CsAgCoTe2 (Cccm); r2SCAN+rVV10; net moment 0.00 μB/atom
BiCa₂F₇ (I4/mmm, No. 139); hybrid DFT (HSE06); theoretical least direct gap 6.40 eV; density 5.49 g/cm³; energy above competing phases 103 meV/atom
SOCl₃ (P1, No. 1); r2SCAN+D4; volume 25.9 Å³/atom
BeTi₅Te₂ (I4/mcm, No. 140); DFT (r2SCAN); density 6.19 g/cm³; cohesive energy 4.45 eV/atom; states at Fermi level 0.647 per eV per atom
PbCa₃Se₄ (Pm3̄m, No. 221); r2SCAN+rVV10; shear modulus 34 GPa; Young's modulus 83 GPa
PdS2Br6 (P-1); r2SCAN+rVV10 (remark: the crystal is unstable); energy to give off solid Br -0.14 eV per Br atom
PtK₂ (Fm3̄m, No. 225); r2SCAN+rVV10; density 4.35 g/cm³; cohesive energy 2.61 eV/atom
V₂CdBaO₆ (Fm3̄m, No. 225); DFT (r2SCAN); volume 11.5 Å³/atom